Cr4Al2SiC (P-6m2), at 6 GPa by DFT (LDA) => density of states within about 0.4 eV of the Fermi energy 0.949 states/eV per atom, largest atomic spin magnetic moment 0.000 μB